First-principles data

Q: What does DD-r²SCANH with spin-orbit coupling give for Pb2Sb2O7 in Ima2?
A: The DD-r2SCANH minimum direct gap minus fundamental gap is 0.22 eV.

Q: What does DD-r²SCANH with spin-orbit coupling give for Zn2NI in Pnma?
A: The DD-r2SCANH minimum direct gap minus fundamental gap is 0.06 eV.